Simulation summary

beta-gallium oxide, V_Ga-Sn_Ga pair
functional: HSE06 hybrid DFT
remark: Sn_Ga–v_Ga can rearrange into a lower defect; shallow levels aren't counted
lowest stable charge state q_min: -2 e

InGaZnO4 (P2/m), Sn on Ga's site next to a vacancy of In, an ordered alloy
functional: HSE06 hybrid DFT
remark: Sn_Ga–v_In(-2) can rearrange into a lower defect; Sn_Ga–v_In can rearrange into a lower defect; shallow levels aren't counted
lowest stable charge state q_min: -2 e

cubic indium oxide, Zn_In-Al_In pair
functional: HSE06 hybrid DFT
remark: shallow levels aren't counted
lowest stable charge state q_min: -1 e

monoclinic hafnium oxide (P21/c, No. 14), Ca_Hf-Ba_Hf pair
functional: HSE06 hybrid DFT
remark: shallow levels aren't counted
lowest stable charge state q_min: -4 e

zincite (zinc oxide), V_Zn-N_O pair
functional: HSE06 hybrid DFT
remark: N_O–v_Zn can rearrange into a lower defect; shallow levels aren't counted
lowest stable charge state q_min: -2 e

hexagonal gallium nitride, Ca_Ga-As_N pair
functional: HSE06 hybrid DFT
remark: As_N–Ca_Ga can rearrange into a lower defect; shallow levels aren't counted
lowest stable charge state q_min: -1 e

monoclinic zirconia (P21/c, No. 14), Ta_Zr-Ge_Zr pair
functional: HSE06 hybrid DFT
remark: some electrons of Ge_Zr–Ta_Zr(-2) may be the host's own; shallow levels aren't counted
lowest stable charge state q_min: -2 e

ordered Hf0.5Zr0.5O2 (Pc, No. 7), Mg_Hf-Mg_Hf pair, an ordered alloy
functional: HSE06 hybrid DFT
remark: Mg_Hf–Mg_Hf(-4) can rearrange into a lower defect; Mg_Hf–Mg_Hf(-4) may not be converged; shallow levels aren't counted
lowest stable charge state q_min: -4 e

quartz (silica) (P3221, No. 154), V_Si-S_O pair
functional: HSE06 hybrid DFT
remark: S_O–v_Si(-4) may not be converged; shallow levels aren't counted
lowest stable charge state q_min: -4 e

α-alumina, Cu_i-Ca_Al pair
functional: HSE06 hybrid DFT
remark: the host may rearrange around Ca_Al–Cu_i(-2); shallow levels aren't counted
lowest stable charge state q_min: -2 e

hexagonal La2O3 (P-3m1), vacancy of La next to interstitial H
functional: HSE06 hybrid DFT
remark: shallow levels aren't counted
lowest stable charge state q_min: -4 e

rutile tin dioxide (P42/mnm, No. 136), V_Sn-Nb_Sn pair
functional: HSE06 hybrid DFT
remark: Nb_Sn–v_Sn can rearrange into a lower defect; shallow levels aren't counted
lowest stable charge state q_min: -3 e

rutile germanium dioxide (P42/mnm, No. 136), V_Ge-As_Ge pair
functional: HSE06 hybrid DFT
remark: As_Ge–v_Ge can rearrange into a lower defect; shallow levels aren't counted
lowest stable charge state q_min: -3 e

zinc-blende AlAs (F-43m), O on As's site next to O on As's site
functional: HSE06 hybrid DFT
remark: the host may rearrange around O_As–O_As(-2); shallow levels aren't counted
lowest stable charge state q_min: -2 e

beta-Si3N4 (P63/m), B on Si's site next to P on Si's site
functional: HSE06 hybrid DFT
remark: some electrons of B_Si–P_Si(-4) may be the host's own; B_Si–P_Si(-4) may not be converged; shallow levels aren't counted
lowest stable charge state q_min: -4 e

3C-gallium phosphide, V_P
functional: HSE06 hybrid DFT
remark: v_P(-3) can rearrange into a lower defect; v_P can rearrange into a lower defect; a lower state of v_P(-3) may be missing; shallow levels aren't counted
lowest stable charge state q_min: -3 e